First-principles data

When P at the O position in calcite-type aluminium orthoborate (4.17% P doping) is calculated with mBJ (remark: doubtful), the calculated largest eigenvalue gap in the neighborhood of the Fermi level is 3.164 eV.
We ran HSE06 on a neutral Li interstitial defect in InGaAl2P4 (P3m1, trigonal) (32-atom simulation cell) and found that its calculated largest eigenvalue gap in the neighborhood of the Fermi level is 2.081 eV and its calculated energy gap between occupied and unoccupied states is 0.000 eV.